Simulation summary

compound  method  binding energy Eb of the complex [kJ mol⁻¹]  energy barrier of the insertion reaction [kJ mol⁻¹]  net energy change from reactants to products [kJ mol⁻¹]
SiHI + H₃Si–Cl insertion reaction  CCSD(T) at the basis limit  22.68  15.53  -183.13
H₃Si–PH₂ bond insertion by AlH  CCSD(T) at the basis limit  27.24  41.86  -144.78
the insertion of AlH into H3Ge-OH  MP2 (Psi4)  53.04  -23.62  -268.50
CH(NH₂) + FH₂Si–Cl insertion reaction  CCSD(T) at the basis limit  3.47  -45.08  -112.79
H₃CH₂Si–PH₂ bond insertion by GaH  OrbMol (a learned potential, on PBE0 structures)  4.72  145.23  -82.48
H₃Sn–OH bond insertion by Ga(GeH₃)  CCSD(T) at the basis limit  56.87  -33.49  -162.13
the insertion of CF2 into H3Si-OH  CCSD(T) at the basis limit  6.04  52.66  -122.87
the insertion of Al(CH3) into H3Sn-OH  MP2 (Psi4)  57.07  -38.60  -284.87
Cl₂HSi–NH₂ bond insertion by SiHCl  CCSD(T) at the basis limit  72.59  -19.99  -176.28
the insertion of Ga(CH3) into H3Si-OH  OrbMol (a learned potential, on PBE0 structures)  19.55  64.91  -55.75
Al(CH₃) + H₃SiH₂Si–F insertion reaction  MP2 (Psi4)  8.65  9.34  -196.86
H₃Sn–AsH₂ bond insertion by AlF  ωB97M-V (PySCF, def2-TZVPD)  12.28  89.54  -81.34